NiAl/Ga0.67Sc0.33N/NiAl stack in short circuit ((0001)-oriented wurtzite film, Ni-terminated (001) electrodes), film thickness: 8 cation planes, alloy order: zigzag minority-cation chains, electrodes: CsCl-type NiAl strained to the film, interfaces: abrupt, single domain by RPBE on r2SCAN+rVV10 geometries (remark: not checked against measurements) → out-of-plane electric field in the film (negative when opposite to the polarization) -2.2 MV/cm
a shorted capacitor of polar (Pca21) Hf0.5Zr0.5O2 (001) between Ti-ended TiN(111) electrodes, 8 cation planes thick, ordered alloy, rock-salt TiN strained to fit the film, abrupt single-domain model, polarization counted from cubic fluorite, with Al in place of the metal of the electrode's first plane at its top interface, polarized toward the top interface by RPBE on r2SCAN+rVV10 geometries (remark: not checked against measurements; the film became distorted at an interface) → out-of-plane electric field in the film (negative when opposite to the polarization) -3.7 MV/cm
ferroelectric Pca2_1 Hf0.5Zr0.5O2(001) film sandwiched between Mo(110) electrodes under short-circuit conditions, 8-cation-layer monodomain film, cation-ordered, sharp interfaces, bcc Mo electrodes strained to the film lattice, 1/2 excess N per terminal cation at the top interface, P referenced to cubic fluorite and directed toward the top electrode by RPBE on r2SCAN+rVV10 geometries (remark: not checked against measurements) → out-of-plane electric field in the film (negative when opposite to the polarization) 0.8 MV/cm
wurtzite AlN(0001) capacitor with short-circuited Cr(111) electrodes, single-domain film of 8 cation layers, sharp interfaces, bcc Cr electrodes strained to the film lattice by LDA on r2SCAN+rVV10 geometries (remark: not checked against measurements; an electrode reconstructed) → out-of-plane electric field in the film (negative when opposite to the polarization) 2.1 MV/cm
wurtzite Zn0.67Mg0.33O(0001) capacitor with B-terminated TiB2(0001) electrodes under short-circuit boundary conditions, film thickness: 8 cation planes, alloy order: zigzag minority-cation chains, electrodes: AlB2-type TiB2 strained to the film, interfaces: abrupt, single domain by LDA on r2SCAN+rVV10 geometries (remark: not checked against measurements; the electrode is strained by up to 7.3%; an electrode reconstructed; carriers spilled into the film in r2SCAN+rVV10, so barriers and fields reflect a pinned band edge, not the interface) → out-of-plane electric field in the film (negative when opposite to the polarization) 11.3 MV/cm
MFM capacitor at 0 V (ferroelectric: Pca21 Hf0.5Zr0.5O2 (111), both electrodes: Pt (111)), 6 cation planes thick, ordered alloy, fcc Pt strained to fit the film, abrupt single-domain model, polarization counted from cubic fluorite, with 1 O removed for each outermost cation at its top interface, polarized toward the top interface by r2SCAN+rVV10 (remark: not checked against measurements; an electrode reconstructed; the film became polar in the plane at an interface) → out-of-plane electric field in the film (negative when opposite to the polarization) -6.6 MV/cm
ferroelectric Pca2_1 Hf0.5Zr0.5O2(001) film sandwiched between W(110) electrodes under short-circuit conditions, 8 cation planes thick, ordered alloy, bcc W strained to fit the film, abrupt single-domain model, polarization counted from cubic fluorite, with 1/2 O removed and 1/2 N added for each outermost cation at its top interface, polarized away from the top interface by LDA on r2SCAN+rVV10 geometries (remark: not checked against measurements) → out-of-plane electric field in the film (negative when opposite to the polarization) 2.3 MV/cm
Hf0.5Zr0.5O2(100) thin-film capacitor (tetragonal P42/nmc phase, Ir(110) electrodes, short-circuited), 8 cation planes thick, ordered alloy, clamped to the polar phase's lattice, pseudocubic indices, fourfold axis in the plane along the polar phase's long axis, fcc Ir strained to fit the film, abrupt single-domain model by LDA on r2SCAN+rVV10 geometries (remark: not checked against measurements) → out-of-plane electric field strength in the film 0.0 MV/cm